compound; case; theory; Ag effective coordination number; mean bond length of silver atoms [Å]; Zr effective coordination number; mean bond length of zirconium atoms [Å]; O effective coordination number; mean bond length of oxygen atoms [Å]
P42/nmc-phase ZrO2 whose cation sites are 6.25% Ag and whose O sites are 4.69% vacant, the vacancies compensating the dopant; relaxed lattice parameters and positions (zero stress), one Zr30Ag2O61 SQS, no configurational averaging; r2SCAN+rVV10; 5.0; 2.384; 6.6; 2.148; 3.4; 2.154